| compound | space group | functional | result | observed |
|---|---|---|---|---|
| ClMg2N4Y3 | #166 | r2SCAN meta-GGA | magnetic moment 0.00 Bohr magnetons per atom | - |
| vanadium disilicide | #139 | r2SCAN meta-GGA | formation enthalpy -0.39 eV/atom | VSi2 (P6222): formation enthalpy -0.43364 eV/atom (298 K) |